Computed values

At the r²SCAN level, monoclinic Rh5IrIn6 (P2/m, no. 10) shows a resistivity times mean free path along worst axis of 24.2 ×10⁻¹⁶ Ω m². According to r²SCAN, hexagonal BaAgAu (P-6m2, no. 187) has a resistivity times mean free path along worst axis of 37.7 ×10⁻¹⁶ Ω m². At the r²SCAN level, monoclinic Nb2Te (C2/m, no. 12) shows a resistivity times mean free path along worst axis of 40.5 ×10⁻¹⁶ Ω m². According to r²SCAN, rhombohedral Ca2Ni6GeC (R-3m, no. 166) has a resistivity times mean free path along worst axis of 24.8 ×10⁻¹⁶ Ω m². At the r²SCAN level, orthorhombic MgZrSn (Pnma, no. 62) shows a resistivity times mean free path along worst axis of 45.7 ×10⁻¹⁶ Ω m². At the r²SCAN level, Mg14AlBi (Amm2) shows a resistivity times mean free path along worst axis of 16.9 ×10⁻¹⁶ Ω m². At the r²SCAN level, monoclinic Hf3Mn8Al (Cm, no. 8) shows a resistivity times mean free path along worst axis of 41.7 ×10⁻¹⁶ Ω m² and a spin polarisation of current of 0.0 %. According to r²SCAN, orthorhombic ScIr2Si (Cmcm, no. 63) has a resistivity times mean free path along worst axis of 22.4 ×10⁻¹⁶ Ω m². According to r²SCAN, Sr2Pd2Ag (Immm) has a resistivity times mean free path along worst axis of 26.1 ×10⁻¹⁶ Ω m². According to r²SCAN, tetragonal La2Ni2Zn (P4/mbm, no. 127) has a resistivity times mean free path along worst axis of 19.3 ×10⁻¹⁶ Ω m². At the r²SCAN level, orthorhombic Y3GeSe2 (Immm, no. 71) shows a resistivity times mean free path along worst axis of 26.9 ×10⁻¹⁶ Ω m². According to r²SCAN, rhombohedral Ta6Al7 (R-3m, no. 166) has a resistivity times mean free path along worst axis of 17.2 ×10⁻¹⁶ Ω m².